DFT results

| Crystal | Space group | Case | Method | Remark | Ionisation energy [eV] |
|---|---|---|---|---|---|
| chalcopyrite lithium indium diselenide | I-42d, tetragonal | (110) face | r2SCAN+rVV10 | - | 6.22 |
| CdIn<sub>2</sub>GeN<sub>4</sub> | I-42m, tetragonal | (102) face | r2SCAN+rVV10 | - | 5.41 |
| monoclinic gallium(III) sulfide | - | (010) face | r²SCAN | - | 6.31 |
| rubidium carbonate | P2<sub>1</sub>/c, monoclinic | (100) face | r2SCAN+rVV10 | - | 3.99 |
| PbHo2Te4 | P2/m | (001) surface | r²SCAN | 4f levels left out | 4.52 |
| BaMn<sub>2</sub>O<sub>4</sub> | Pbcm, orthorhombic | (100) face | r2SCAN+rVV10 | - | 2.30 |
| Y<sub>3</sub>AlS<sub>6</sub> | Cmc2<sub>1</sub>, orthorhombic | (110) face | r2SCAN+rVV10 | - | 5.97 |
| Zn<sub>3</sub>TeS<sub>2</sub> | Cc, monoclinic | (010) face | r2SCAN+rVV10 | - | 5.87 |
| CS2 | Cmce | (001) surface | r2SCAN+rVV10 | - | 6.51 |
| Zr<sub>2</sub>TiO<sub>6</sub> | Pbcn, orthorhombic | (110) face | r2SCAN+rVV10 | - | 6.75 |
| BaMg<sub>40</sub>Zn<sub>7</sub>N<sub>32</sub> | Imm2, orthorhombic | (010) face | r²SCAN | - | 3.33 |
| BaBi2O6 | P-31m | (0001) surface | r²SCAN | - | 5.19 |
| Na<sub>2</sub>GeS<sub>3</sub> | P2<sub>1</sub>/c, monoclinic | (100) face | r2SCAN+rVV10 | - | 5.01 |
| Al<sub>2</sub>(CN<sub>2</sub>)<sub>3</sub> | R-3c, rhombohedral | (01-12) face | r2SCAN+rVV10 | - | 6.83 |
| KHf<sub>2</sub>N<sub>3</sub> | Cmcm, orthorhombic | (001) face | r²SCAN | - | 3.44 |
| tetraindium tritelluride | Pnnm, orthorhombic | (010) face | r2SCAN+rVV10 | - | 4.86 |